{"formula": "Ba3Pd3Cu", "sg": "C2/m", "case": "(001) slab, 14.9 Å film", "xc": "DFT (LDA)", "calculated Eg [eV]": 0.00}
{"formula": "ZrTiMo2C4", "sg": "C2/m", "case": "(010) surface, 6.2 Å film", "xc": "HISS", "calculated Eg [eV]": 0.00}
{"formula": "potassium hexafluoronickelate", "sg": "Fm-3m", "case": "(110) slab, 8.6 Å film", "xc": "DFT-HSE06", "calculated Eg [eV]": 4.43}
{"formula": "Tl2ReCl2Br4", "sg": "C2/m", "case": "(110) surface, 11.5 Å film", "xc": "DFT-r2SCAN", "remark": "not the ground state", "calculated Eg [eV]": 1.46}
{"formula": "La2Ir3Hg", "sg": "R-3m", "xc": "DFT-HSE06", "calculated Eg [eV]": 0.00}
{"formula": "Nb4AgSnC2", "sg": "P-6m2", "xc": "DFT-HSE06", "calculated Eg [eV]": 0.00}
{"formula": "YbAl2Ge2", "sg": "P-3m1", "case": "(0001) surface, 13.5 Å film", "xc": "DFT-HSE06", "calculated Eg [eV]": 0.00}
{"formula": "LiNbO3-type zinc metatitanate", "sg": "R3c", "xc": "DD-r2SCANH", "calculated Eg [eV]": 4.72, "experiment": "ZnTiO3 (R-3): band gap = 3.1 eV"}
{"formula": "SrZnGa2", "sg": "Cmcm", "case": "(001) surface, 6.7 Å film", "xc": "DFT-PBEsol", "calculated Eg [eV]": 0.00}
{"formula": "HfNiAuAl", "sg": "P-3m1", "case": "(10-10) surface, 3.7 Å film", "xc": "DFT-HSE06", "calculated Eg [eV]": 0.00}
{"formula": "VRu3Si2", "sg": "P4/mmm", "xc": "DFT-PBEsol", "calculated Eg [eV]": 0.00}
{"formula": "KTlTe2", "sg": "I4/mcm", "xc": "DFT (LDA)", "calculated Eg [eV]": 0.00}
{"formula": "W2S3Se", "sg": "R3m", "xc": "DD-r2SCANH", "calculated Eg [eV]": 1.35}
{"formula": "Cs2AgVS4", "sg": "Fddd", "xc": "HISS", "calculated Eg [eV]": 2.81}
{"formula": "Pt2AuPd5", "sg": "I4/mmm", "xc": "r2SCAN-L", "calculated Eg [eV]": 0.00}
{"formula": "Li3AlGa2O6", "sg": "C2/m", "xc": "DFT-r2SCAN", "calculated Eg [eV]": 5.29}